Simulation summary

When monoclinic HfTeO5 (C2/c) is calculated with r²SCAN+rVV10, the shear modulus of elasticity is 113 GPa and the Young's modulus is 289 GPa.

When Cs2Li3GaO4 (Ibam) is calculated with DFT (r2SCAN), the incompressibility is 52 GPa.